First-principles data

At the PET-MAD-S 1.6 (machine-learned potential) level, the neutral H<sub>i</sub> defect in Ag<sub>6</sub>ZnGa (P4/mmm) (32 atoms per supercell, pure elements as reference) shows a formation energy of 0.7 eV. At the r2SCAN+rVV10 level, the neutral V<sub>Cl</sub> defect in K<sub>2</sub>PdF<sub>3</sub>Cl (Amm2) (28 atoms per supercell, pure elements as reference) (remark: doubtful: it includes the strain energy of another functional's geometry) shows a formation energy of 2.7 eV. According to optPBE-vdW, a neutral Pd vacancy (next to 1 Ge and 5 Si) in Pd3Ni3GeSi5 (P4mm) (48-atom cell, from the pure elements) (remark: doubtful: it includes the strain energy of another functional's geometry) has a formation energy of 1.2 eV. According to TM, the neutral V<sub>Na</sub> defect in NaAgIn<sub>2</sub>Te<sub>4</sub> (I-4) (32 atoms per supercell, pure elements as reference) (remark: doubtful: it includes the strain energy of another functional's geometry) has a formation energy of 2.4 eV. At the DFT-r2SCAN level, the neutral V<sub>S</sub> defect in Eu<sub>2</sub>O<sub>2</sub>S (P-3m1) (30 atoms per supercell, pure elements as reference) shows a formation energy of 1.1 eV. At the DFT-PBEsol level, a neutral Li interstitial in Cs2LiBi (Cmcm) (32-atom cell, from the pure elements) shows a formation energy of 0.7 eV. At the DFT-r2SCAN level, a neutral Cu interstitial in TaW3S7Se (Pm) (24-atom cell, from the pure elements) (remark: doubtful: it includes the strain energy of another functional's geometry) shows a formation energy of 0.0 eV. According to DFT-PBEsol, a neutral Au vacancy (7-fold site) in SrAu3In3 (Pmmn) (28-atom cell, from the pure elements) (remark: doubtful) has a formation energy of 1.3 eV. At the r2SCAN+D3(BJ) level, a neutral I interstitial in CdSn2I6 (C2/m) (27-atom cell, from the pure elements) (remark: doubtful: the cell, or its vacuum, may be too small for this result) shows a formation energy of 1.0 eV. At the AM05 level, the neutral V<sub>H</sub> defect in perovskite cesium calcium hydride (Pm-3m) (40 atoms per supercell, pure elements as reference) (remark: doubtful: it includes the strain energy of another functional's geometry) shows a formation energy of 1.6 eV. At the DFT-PBEsol level, a neutral Hf vacancy (3-fold site) in Hf3C2Sb (P63/mmc) (48-atom cell, from the pure elements) shows a formation energy of 4.2 eV. According to DFT-PBEsol, the neutral V<sub>Sb</sub> defect (4-fold site) in La<sub>2</sub>Pd<sub>4</sub>AuSb<sub>3</sub> (P-4m2) (30 atoms per supercell, pure elements as reference) has a formation energy of 2.4 eV. According to DFT-r2SCAN, the neutral Hg<sub>Zn</sub> defect (site 4 of 4) in HgZn<sub>2</sub>SeTe<sub>2</sub> (P3m1) (36 atoms per supercell, pure elements as reference) has a formation energy of 0.9 eV. According to DFT-r2SCAN, a neutral Sn-on-Ag antisite in AgSn4Sb5 (I4/mmm) (50-atom cell, from the pure elements) (remark: doubtful: the cells may differ in a second way, such as a distortion that only some of them made, so their differences needn't come from the stated change) has a formation energy of -0.7 eV. At the DFT-r2SCAN level, a neutral Ga-on-In antisite (site 3 of 4) in In9GaSn2 (P4/mmm) (24-atom cell, from the pure elements) (remark: doubtful: it includes the strain energy of another functional's geometry) shows a formation energy of 0.2 eV. According to optPBE-vdW, the neutral V<sub>Np</sub> defect in NpSi<sub>2</sub> (neptunium disilicide) (C2/c) (supercell size: 24 atoms, chemical potential limit: Si-rich) (remark: doubtful: it includes the strain energy of another functional's geometry) has a formation energy of 2.3 eV. At the SCAN+rVV10 level, a neutral N interstitial in Ti6VSb2 (P-62m) (27-atom cell, from the pure elements) (remark: doubtful: it includes the strain energy of another functional's geometry) shows a formation energy of -3.2 eV. At the DFT (LDA) level, the neutral H<sub>i</sub> defect in Y<sub>2</sub>RhPt<sub>5</sub> (Pbam) (32 atoms per supercell, pure elements as reference) (remark: doubtful: it includes the strain energy of another functional's geometry) shows a formation energy of -0.8 eV. At the PET-OMat-S+D3(BJ) (machine-learned potential) level, the neutral V<sub>Al</sub> defect in KNaAl<sub>2</sub>Si<sub>2</sub> (P4mm) (48 atoms per supercell, pure elements as reference) shows a formation energy of 1.8 eV. According to rVV10, a neutral Pt-on-Ge antisite in PtGeTe (Pca21) (24-atom cell, from the pure elements) (remark: doubtful: it includes the strain energy of another functional's geometry) has a formation energy of 1.9 eV. At the DFT-PBEsol level, the neutral Y<sub>Ga</sub> defect in CaYPd<sub>4</sub>Ga<sub>2</sub> (P-6m2) (32 atoms per supercell, pure elements as reference) shows a formation energy of 0.7 eV. According to PET-OMat-S (machine-learned potential), the neutral Zr<sub>Ni</sub> defect (site 4 of 4) in Zr<sub>2</sub>FeNi<sub>9</sub> (P4/mmm) (48 atoms per supercell, pure elements as reference) has a formation energy of 0.7 eV. According to BEEF-vdW, the neutral V<sub>Ru</sub> defect in Ru<sub>3</sub>Ge<sub>7</sub> (Im-3m) (supercell size: 40 atoms, chemical potential limit: Ge-rich) (remark: doubtful: it includes the strain energy of another functional's geometry) has a formation energy of 1.0 eV. According to PET-OMat-S (machine-learned potential), a neutral Si interstitial in CaLaGaSi (Amm2) (28-atom cell, from the pure elements) has a formation energy of 1.0 eV.